Calculated properties

DFT (r2SCAN) predicts that Rb$_{2}$SnF$_{6}$ (space group P$\bar{3}$m1, no. 164) has an electron effective mass for density of states calculations of 0.67 mₑ, an effective density of states in the conduction band at 300 K of 1.4e+19 cm^-3, a ΔE to next CB of 4.06 eV, a hole effective mass of 19 mₑ, a m*$_{DOS}$,h of 33 mₑ and a N$_{v}$ at 300 K of 4.7e+21 cm^-3.
r²SCAN+rVV10 predicts that C$_{2}$H$_{9}$GeNO (space group Pnma, no. 62) has an electron effective mass for density of states calculations of 1.4 mₑ, an effective density of states in the conduction band at 300 K of 3.9e+19 cm^-3, a ΔE to next CB of 0.39 eV, a hole effective mass of 2.4 mₑ, a m*$_{DOS}$,h of 4.8 mₑ and a N$_{v}$ at 300 K of 2.6e+20 cm^-3.
r²SCAN+rVV10 gives C$_{8}$H$_{6}$O$_{5}$Pb (space group P2$_{1}$/c, no. 14) an electron effective mass for density of states calculations of 3.6 mₑ, an effective density of states in the conduction band at 300 K of 1.7e+20 cm^-3, a ΔE to next CB of 0.00 eV, a hole effective mass of 17 mₑ, a m*$_{DOS}$,h of 15 mₑ and a N$_{v}$ at 300 K of 1.4e+21 cm^-3.
r²SCAN+rVV10 predicts that Rb$_{2}$NaScCl$_{6}$ (space group Fm$\bar{3}$m, no. 225) has an electron effective mass for density of states calculations of 12 mₑ, an effective density of states in the conduction band at 300 K of 1.1e+21 cm^-3, a ΔE to next CB of 0.00 eV, a hole effective mass of 2.1 mₑ, a m*$_{DOS}$,h of 8.2 mₑ and a N$_{v}$ at 300 K of 5.9e+20 cm^-3.
r²SCAN+rVV10 gives Cs$_{2}$Ag$_{2}$PdBr$_{6}$ (space group C2/m, no. 12) an electron effective mass for density of states calculations of 9.1 mₑ, an effective density of states in the conduction band at 300 K of 6.9e+20 cm^-3, a ΔE to next CB of 2.11 eV, a hole effective mass of 1.5 mₑ, a m*$_{DOS}$,h of 1.7 mₑ and a N$_{v}$ at 300 K of 5.8e+19 cm^-3.
r²SCAN+rVV10 gives (NH$_{4}$)$_{2}$C$_{4}$O$_{4}$ (space group C2/m, no. 12) an electron effective mass for density of states calculations of 3.1 mₑ, an effective density of states in the conduction band at 300 K of 1.4e+20 cm^-3, a ΔE to next CB of 2.75 eV, a hole effective mass of 10 mₑ, a m*$_{DOS}$,h of 16 mₑ and a N$_{v}$ at 300 K of 1.5e+21 cm^-3.
DFT (r2SCAN) predicts that Rb$_{2}$KAlF$_{6}$ (space group Fm$\bar{3}$m, no. 225) has an electron effective mass for density of states calculations of 0.50 mₑ, an effective density of states in the conduction band at 300 K of 9e+18 cm^-3, a ΔE to next CB of 2.14 eV, a hole effective mass of 11 mₑ, a m*$_{DOS}$,h of 27 mₑ and a N$_{v}$ at 300 K of 3.6e+21 cm^-3.
r²SCAN+rVV10 gives NaLiPb$_{2}$Cl$_{6}$ (space group R3, no. 146) an electron effective mass for density of states calculations of 5.5 mₑ, an effective density of states in the conduction band at 300 K of 3.2e+20 cm^-3, a ΔE to next CB of 0.04 eV, a hole effective mass of 3.0 mₑ, a m*$_{DOS}$,h of 3.2 mₑ and a N$_{v}$ at 300 K of 1.4e+20 cm^-3.
r²SCAN+rVV10 gives C$_{12}$H$_{7}$BrN$_{2}$O$_{2}$S (space group P$\bar{1}$, no. 2) an electron effective mass for density of states calculations of 7.0 mₑ, an effective density of states in the conduction band at 300 K of 4.7e+20 cm^-3, a ΔE to next CB of 0.13 eV, a hole effective mass of 13 mₑ, a m*$_{DOS}$,h of 11 mₑ and a N$_{v}$ at 300 K of 9e+20 cm^-3.
r²SCAN+rVV10 predicts that C28H22CuN8O6 (space group P-1) has an electron effective mass for density of states calculations of 15 mₑ, an effective density of states in the conduction band at 300 K of 1.5e+21 cm^-3, a CB1–CB2 separation within the CBM spin channel of 1.24 eV, an energy of the opposite-spin conduction band minimum above the CBM of 1.23 eV, a hole effective mass of 33 mₑ and a m*$_{DOS}$,h of 7.2 mₑ.
r²SCAN+rVV10 predicts that C$_{6}$H$_{2}$O$_{2}$F$_{4}$ (space group P2$_{1}$/c, no. 14) has an electron effective mass for density of states calculations of 0.61 mₑ, an effective density of states in the conduction band at 300 K of 1.2e+19 cm^-3, a ΔE to next CB of 1.27 eV, a hole effective mass of 8.8 mₑ, a m*$_{DOS}$,h of 20 mₑ and a N$_{v}$ at 300 K of 2.3e+21 cm^-3.
r²SCAN+rVV10 gives C$_{18}$H$_{10}$ClN$_{3}$O$_{3}$ (space group P$\bar{1}$, no. 2) an electron effective mass for density of states calculations of 6.5 mₑ, an effective density of states in the conduction band at 300 K of 4.2e+20 cm^-3, a ΔE to next CB of 0.10 eV, a hole effective mass of 2.3 mₑ, a m*$_{DOS}$,h of 3.0 mₑ and a N$_{v}$ at 300 K of 1.3e+20 cm^-3.